Computed values

clean p(2×2)-reconstructed Ge(100) surface with asymmetric dimers, band of the rock of CH3 bonded to N (the highest in wavenumber of 4 such; one mode per cell) at the reacting site after the step SiMe3(NMe2) → SiMe3* + NMe2*, cell area 1.3 nm²; PBEsol (remark: not checked against measurements; the product may have lower forms); IR intensity per cell from the dynamic dipole normal to the surface 1.3 km/mol
α-cristobalite SiO2(101) surface with 4.9 single silanol groups per nm², band of the O-H stretch of weakly hydrogen-bonded OH bonded to Si (the higher in wavenumber of 2 such; 3 modes per cell) at the reacting site before the step O-H* + Hf(OMe)4 → O-Hf(OMe)3* + MeOH, cell area 1.6 nm²; rev-vdW-DF2 (remark: not checked against measurements); IR intensity per cell from the dynamic dipole normal to the surface 7.8 km/mol